At the r²SCAN level, Au1 C1 Hf2 (space group P6$_{3}$/mmc, No. 194) shows a single-crystal elastic constant C11 of 287 GPa, a single-crystal elastic constant C12 of 106 GPa, a single-crystal elastic constant C13 of 114 GPa, a single-crystal elastic constant C33 of 275 GPa and a single-crystal elastic constant C44 of 40.2 GPa.

According to r²SCAN, Ge1 Mn2 (space group I4/mmm, No. 139) has a single-crystal elastic constant C11 of 134 GPa, a single-crystal elastic constant C12 of 63.6 GPa, a single-crystal elastic constant C13 of 45.6 GPa, a single-crystal elastic constant C33 of 196 GPa, a single-crystal elastic constant C44 of 37.7 GPa and a single-crystal elastic constant C66 of 83.6 GPa.

According to r²SCAN, ScRuGa2 (space group P21/m) has a single-crystal elastic constant C11 of 224 GPa, a single-crystal elastic constant C12 of 105 GPa, a single-crystal elastic constant C13 of 85.3 GPa, a single-crystal elastic constant C22 of 158 GPa, a single-crystal elastic constant C23 of 96.6 GPa and a single-crystal elastic constant C33 of 193 GPa.

According to r²SCAN+U, Fe3 O24 P6 Sb1 (space group R3, No. 146) has a single-crystal elastic constant C11 of 79.2 GPa, a single-crystal elastic constant C12 of 11.1 GPa, a single-crystal elastic constant C13 of 29.5 GPa, a single-crystal elastic constant C33 of 73.5 GPa, a single-crystal elastic constant C44 of 39.0 GPa and a single-crystal elastic constant C14 of -3.5 GPa.